Task: estimate the r²SCAN+rVV10 result for AlGa₂Sb₃ (I4̄m2).
Answer: crystal density 5.13 g/cm^3, energy relative to competing phases 3 meV atom⁻¹ and atomization energy per atom 3.25 eV/atom

Task: estimate the r2SCAN result for IrSnS (P2₁/c).
Answer: crystal density 10.06 g/cm^3, energy relative to competing phases -20 meV atom⁻¹ and atomization energy per atom 4.96 eV/atom

Q: What does r²SCAN+rVV10 give for SnZnCuAgTe₄ (I4̄)?
A: The crystal density is 6.03 g/cm^3, the energy relative to competing phases is 22 meV atom⁻¹ and the atomization energy per atom is 3.04 eV/atom.

Task: estimate the r²SCAN+U result for Ti₂CrO₆ (C2/m).
Answer: crystal density 4.24 g/cm^3 and energy relative to competing phases 81 meV atom⁻¹

Task: estimate the r2SCAN result for spinel cadmium aluminate (Fd3̄m).
Answer: crystal density 5.22 g/cm^3, energy relative to competing phases 28 meV atom⁻¹ and atomization energy per atom 5.49 eV/atom

Task: estimate the r2SCAN result for SnPd₁₄Mg (P4/mmm).
Answer: crystal density 11.13 g/cm^3, energy relative to competing phases 12 meV atom⁻¹, atomization energy per atom 4.15 eV/atom and density of states at the Fermi energy 1.05 per eV per atom

Task: estimate the r²SCAN+U result for NiZnTe₃O₈ (C2).
Answer: crystal density 5.61 g/cm^3 and energy relative to competing phases 1 meV atom⁻¹

Q: What does r2SCAN give for Sc₆SeO₁₂ (R3̄)?
A: The crystal density is 4.32 g/cm^3, the energy relative to competing phases is 2 meV atom⁻¹ and the atomization energy per atom is 6.40 eV/atom.